When ordered InAs0.8Sb0.2 in #119 (+1.5% [100]/[001] shear strain) is calculated with PBE+D4, the theoretical bandgap energy is 0.00 eV.